First-principles data

WC gives Pb₃MoO₆ in C2/m (-3% (001) biaxial strain) a hole mass (harmonic mean over directions) of 0.606 m_e.
AM05 predicts that SrSnS₂ in Pmc2₁ (remark: doubtful: the gap is so narrow that the bands may be inverted) has a hole mass (harmonic mean over directions) of 0.088 m_e.
DFT (PBEsol) gives HfSnO₄ in P4̄m2 a hole mass (harmonic mean over directions) of 1.707 m_e.
DFT (r2SCAN) gives BaAg₂SiO₃Se in Cmm2 (+2% (100) biaxial strain) (remark: doubtful) a hole mass (harmonic mean over directions) of 1.250 m_e.
DFT (r2SCAN) gives Zn₄S₂SeTe in P3m1 (-1% axial strain in the [0001] direction) a hole mass (harmonic mean over directions) of 0.331 m_e, an energy relative to the unstrained cell of 0.916 meV/atom and a uniaxial stress, positive in tension of -1.138 GPa.
DFT (PBEsol) gives Sr₂YBiO₂Te₃ in Cm (-1.2% (001) biaxial strain) a hole mass (harmonic mean over directions) of 0.516 m_e, an energy relative to the unstrained cell of 2.204 meV/atom and a mean in-plane stress, positive in tension of -1.050 GPa.
DFT (PBEsol) predicts that Pb₃O₄ in P4₂/mbc (-1% (100) biaxial strain) has a hole mass (harmonic mean over directions) of 1.087 m_e, an energy relative to the unstrained cell of 0.571 meV/atom and a mean in-plane stress, positive in tension of -0.437 GPa.
rev-vdW-DF2 gives CO₂ in P4₂/mnm (remark: doubtful) a hole mass (harmonic mean over directions) of 3.361 m_e.